First-principles data

We ran r2SCAN+U+rVV10 on CsMgVBr6 (C2) and found that its mean Bader atomic volume of cesium is 39.4 Å^3, its mean Bader atomic volume of magnesium is 5.8 Å^3, its mean Bader atomic volume of vanadium is 10.3 Å^3 and its mean Bader atomic volume of bromine is 38.0 Å^3. We ran r2SCAN on Ti2NiPtAl2 (P-6m2) and found that its mean Bader atomic volume of titanium is 10.7 Å^3, its mean Bader atomic volume of nickel is 20.2 Å^3, its mean Bader atomic volume of platinum is 29.2 Å^3 and its mean Bader atomic volume of aluminum is 8.5 Å^3. We ran r2SCAN on ZnBeGe2N4 (I-4) and found that its mean Bader atomic volume of zinc is 10.0 Å^3, its mean Bader atomic volume of beryllium is 1.6 Å^3, its mean Bader atomic volume of germanium is 8.5 Å^3 and its mean Bader atomic volume of nitrogen is 13.3 Å^3. When Ba2Au7Ge (P-4m2) is calculated with r2SCAN, the mean Bader atomic volume of barium is 26.2 Å^3, the mean Bader atomic volume of gold is 24.5 Å^3 and the mean Bader atomic volume of germanium is 20.6 Å^3. When Na2ScInSe4 (P2/m) is calculated with r2SCAN, the mean Bader atomic volume of sodium is 9.6 Å^3, the mean Bader atomic volume of scandium is 10.9 Å^3, the mean Bader atomic volume of indium is 16.5 Å^3 and the mean Bader atomic volume of selenium is 35.5 Å^3. We ran r2SCAN on ScRu2Si (Cmcm) and found that its mean Bader atomic volume of scandium is 9.9 Å^3, its mean Bader atomic volume of ruthenium is 18.9 Å^3 and its mean Bader atomic volume of silicon is 11.5 Å^3. We ran r2SCAN on PdAg (Pmmn) and found that its mean Bader atomic volume of palladium is 16.2 Å^3 and its mean Bader atomic volume of silver is 15.8 Å^3. When Ca8Bi5I (I-4) is calculated with r2SCAN+rVV10, the mean Bader atomic volume of calcium is 16.0 Å^3, the mean Bader atomic volume of bismuth is 54.1 Å^3 and the mean Bader atomic volume of iodine is 48.0 Å^3. We ran r2SCAN on Ti5Ru6In (Immm) and found that its mean Bader atomic volume of titanium is 9.2 Å^3, its mean Bader atomic volume of ruthenium is 19.3 Å^3 and its mean Bader atomic volume of indium is 14.9 Å^3. We ran r2SCAN on La2ScPt2 (P4/mbm) and found that its mean Bader atomic volume of lanthanum is 22.5 Å^3, its mean Bader atomic volume of scandium is 18.9 Å^3 and its mean Bader atomic volume of platinum is 30.3 Å^3. When LaInGaSn (Pmmm) is calculated with r2SCAN, the mean Bader atomic volume of lanthanum is 22.9 Å^3, the mean Bader atomic volume of indium is 26.0 Å^3, the mean Bader atomic volume of gallium is 23.9 Å^3 and the mean Bader atomic volume of tin is 29.6 Å^3. We ran r2SCAN on Ba2(BO3)Cl (P-3m1) and found that its mean Bader atomic volume of barium is 24.5 Å^3, its mean Bader atomic volume of boron is 1.7 Å^3, its mean Bader atomic volume of oxygen is 15.5 Å^3 and its mean Bader atomic volume of chlorine is 35.3 Å^3. We ran r2SCAN on CaZrZn (I4/mmm) and found that its mean Bader atomic volume of calcium is 23.9 Å^3, its mean Bader atomic volume of zirconium is 19.4 Å^3 and its mean Bader atomic volume of zinc is 30.8 Å^3. We ran r2SCAN+rVV10 on C8H8Ag2N4O5S (P-1) and found that its mean Bader atomic volume of silver is 20.2 Å^3, its mean Bader atomic volume of carbon is 9.6 Å^3, its mean Bader atomic volume of oxygen is 15.8 Å^3, its mean Bader atomic volume of nitrogen is 11.7 Å^3, its mean Bader atomic volume of hydrogen is 3.9 Å^3 and its mean Bader atomic volume of sulfur is 3.5 Å^3. When ZrRh6Al5 (Cmmm) is calculated with r2SCAN, the mean Bader atomic volume of zirconium is 11.6 Å^3, the mean Bader atomic volume of rhodium is 21.3 Å^3 and the mean Bader atomic volume of aluminum is 5.8 Å^3. We ran r2SCAN on Ba2NdSbO6 (Fm-3m) and found that its mean Bader atomic volume of barium is 23.9 Å^3, its mean Bader atomic volume of neodymium is 15.5 Å^3, its mean Bader atomic volume of antimony is 8.7 Å^3 and its mean Bader atomic volume of oxygen is 14.5 Å^3.